A neutral vacant O site (site 1 of 2) in AgB2Ba2O6 (No. 12) (66-atom cell, from the pure elements) was studied in MACE-MPA-0 (machine-learned potential), where its formation energy equals 2.5 eV.